According to DFT-HSE06, cubic neodymium osmium oxide Nd4Os6O19 [I23, no. 197] (remark: 4f levels left out) has a theoretical min. direct gap of 0.60 eV.